Computed values

With rev-vdW-DF2, we obtain for CH2OH_ads on iridium (211) (remark: some starts fell apart, so it may be short-lived) a closest C(ads)–Ir(surf) contact of 2.06 Å, a closest O(ads)–Ir(surf) contact of 2.22 Å, an internal C-H bond length of the adsorbate of 1.10 Å, an internal C-O bond length of the adsorbate of 1.47 Å and an internal O-H bond length of the adsorbate of 0.99 Å.